At the MACE-MPA-0 (machine-learned potential) level, a C_{i}× center in ThZn4 [I4/mmm] ((001) biaxial strain ε = -1.5%, 25-atom cell, Th-rich limit) shows a formation energy of 1.4 eV. At the DFT-PBE level, a sheet of Mn2P2As3Cl3 [P31m] (2 monolayers) shows a net magnetic moment μ of 0.9 Bohr magnetons per atom. According to DFT-PBE, a (100)-oriented surface of ordered Ge0.4Si0.6 [C2/m] (17.1 Å film with H-terminated surfaces) has a CBM depth below vacuum of 3.7 eV. Experimentally, CrN (NaCl type) has an ordered moment of 2.4 μB (for Cr, low temperature, neutron diffraction). According to AM05, CrN [I4/mmm] has a maximum local spin moment of 2.075 μ_B. According to DFT-PBEsol, CsRbCd2Br6 [Fm-3m] (remark: doubtful) has a mean clamped-ion dielectric constant of 4.418 and a n∞ (orientational average) of 2.102. According to DFT-PBEsol, a V_{O}× center (next to 2 Fe) in Sr3CuFe2O6 [P4/mmm] (48 atoms/cell) has a DOS within ~0.4 eV of EF of 0.450 states/eV per atom, a spin polarisation in the vicinity of the Fermi level of -62.68 %, a total magnetization of the cell of 23.93 μ_B and a maximum local spin moment of 2.569 μ_B. At the DFT-PBE level, a (11-20)-oriented surface of GeSi5 [P3m1] (7.7 Å film with H-terminated surfaces) shows a calculated lowest direct bandgap of 1.236 eV. At the DFT-PBE level, SnGeSiN4 [P21/m] shows a mh* (harmonic average over directions) of 1.493 m0. According to MACE-MPA-0 (machine-learned potential), Sn3Pb5S2Se2Te4 [P1] has a GH of 15.21 GPa, an isotropic Young's modulus in the Voigt–Reuss–Hill (VRH) scheme of 39.33 GPa, a maximum phonon frequency at Γ (simulation cell) of 167.2 1/cm, a mixing enthalpy with respect to C2/m Pb4SSeTe2 and C2/m Sn4SSeTe2 of 2.682 meV per atom, an isotropic Poisson ratio (VRH) of 0.293 and a polycrystalline longitudinal sound velocity of 2.721 km s⁻¹. According to DFT-PBE, the (110) surface of TaMoCo2 [Pmmm] (8.6 Å film) (remark: doubtful: it includes the strain energy of another functional's geometry) has a surface energy γ of 2.7 J m-2. According to DFT (LDA), Pb2Sn2SeS3 [Fmm2] has a volume of 25 A^3/atom. At the PET-MAD-S 1.6 (machine-learned potential) level, a (110)-oriented surface of TiHfCN [P4/mmm] (6.7 Å thin film) shows a surface energy γ of 1.8 J m-2.